Simulation summary

Task: estimate the DFT (PBEsol) result for W2MoO9 [P-3m1] (+1.2% biaxial strain in the (11-20) plane) (remark: doubtful).
Answer: conduction-band effective mass 0.22 m_0

Q: What does PET-MAD-S 1.6 (machine-learned potential) give for YGa2AlN4 [Cm]?
A: The bulk modulus K is 161 GPa.

Q: What does DFT (PBEsol) give for Mo3W2 [C2/m, #12] (-1.5% strain applied along the [100] axis)?
A: The calculated bandgap is 0.00 eV.

Task: estimate the DFT (PBEsol) result for Sn2CdZnO6 [R3, #146].
Answer: conduction-band effective mass 0.18 m_0